First-principles data

| formula | symmetry | case | functional | remark | isotropic hyperfine parameter a for ²⁷Al [MHz] | ²⁷Al anisotropic hyperfine constant b (A∥ = a + 2b) [MHz] |
|---|---|---|---|---|---|---|
| aluminum nitride | - | $\mathrm{Cr_{Al}}$, charge +1, spin 1, about C3v symmetry, nucleus: Al with 4 N at 1.88 to 1.92 Å, 4.95 Å from the atom with the most spin | PBEsol on HSE06 geometries | the isotropic part lacks core polarization | 0.20 | 0.15 |
| α-Al2O3 | R-3c | Ca on Al's site next to a vacancy of Al, charge -3, spin 1/2, about C1 symmetry, nucleus: Al with 6 O at 1.79 to 1.99 Å, 1.79 Å from the atom with the most spin | HSE06 | the isotropic part lacks core polarization | -18.7 | 1.54 |